## CoNi2AlSi5 (10-2) (C2/c, No. 15), non-spin-polarized
DFT (r2SCAN) results
surface energy: 1.7 J/m2

## KBaAsO4 (Pnma), (101) surface
r²SCAN+rVV10 results
surface energy: 0.7 J/m2

## Pt2Cu13 (-211) (P-1, No. 2)
DFT (r2SCAN) results
surface energy: 1.6 J/m2

## Ti5GaSb2 (I4/mcm), (001) surface
DFT (r2SCAN) results
surface energy: 1.6 J/m2